DFT results

crystal; symmetry; system; functional; remark; E_vac − E_VBM [eV]; lab value
MgCd3Sb8; C222; (100) surface; r2SCAN+rVV10; -; 4.70; -
wurtzite-stannite Cu2ZnSnS4(010) slab; -; -; r²SCAN; -; 5.09; Cu2ZnSnS4 (I-4): ionisation energy 5.28 eV (single crystal, XPS)
Sb2O2(SO4); C2/c; (10-1) surface; r²SCAN; -; 6.46; -
Tl2LaSbS4(100) slab; C2; -; r2SCAN+rVV10; -; 4.48; -
MgNiO2(110) slab; P4/mmm; -; r²SCAN; -; 4.57; -
ZnBeS2; P-4m2; (112) surface; r²SCAN; -; 6.47; -
Mg3Sb2(010) slab; Fdd2; -; r²SCAN; -; 5.58; Mg3Sb2 (P-3m1): ionisation energy 3.8 eV (photoemission threshold)
ZnAlAsS(11-20) slab; R3m; -; r²SCAN; -; 5.74; -
bixbyite In2O3(111) slab; Ia-3; -; r²SCAN; -; 6.43; In2O3 (Ia-3): ionisation energy 8.15 eV
NaPb2LaSe4(001) slab; Imma; -; r²SCAN; -; 4.55; -
WO3; P6; (10-10) surface; r2SCAN+U; -; 8.05; -
LaNbO4(010) slab; Cmc21; -; r²SCAN; -; 6.51; -
CsVN2(110) slab; Immm; -; r²SCAN; -; 3.53; -
CsDyS2(10-14) slab; R-3m; -; r2SCAN+rVV10; 4f levels left out; 4.50; -
CaNiCo2O6(001) slab; C2/m; spin polarization neglected; r2SCAN+rVV10; -; 1.99; -
ZrSnTe3(001) slab; Pnma; -; r²SCAN; -; 4.84; -
HgGa2SiAs4(102) slab; I-42m; -; r²SCAN; -; 5.18; -
Mg4P6N12Te(110) slab; I-43m; -; r²SCAN; -; 5.23; -
Sr2Br3F13(1-11) slab; P-1; -; r²SCAN; -; 7.89; -
willemite-II Si3N4(110) slab; I-43d; -; r²SCAN; -; 7.36; -
InAl2BiSb2; I-4m2; (116) surface; r2SCAN+rVV10; -; 4.80; -
TeO2(001) slab; Pbca; -; r2SCAN+rVV10; -; 6.19; -
HfGeO4(131) slab; Cmmm; -; r²SCAN; -; 6.92; -
LaGaSnO5(100) slab; Pbam; -; r²SCAN; -; 6.15; -
corundum (Al2O3); -; (0001) slab; r²SCAN; -; 6.63; -
Rb2O2(011) slab; Immm; -; r²SCAN; -; 1.75; -
Cs3BiTe3; P213; (100) surface; r2SCAN+rVV10; -; 3.99; -
Ca4MgS5(001) slab; Immm; -; r²SCAN; -; 5.13; -
RbTlSnTeS2(001) slab; Pnma; -; r2SCAN+rVV10; -; 4.43; -
NiSn(BO3)2; R-3; (10-14) surface; r2SCAN+U; -; 7.04; -
CaYFeO4(100) slab; Cmc21; -; r2SCAN+U; -; 5.68; -
AsOCl(001) slab; P212121; -; r2SCAN+D4; -; 6.66; -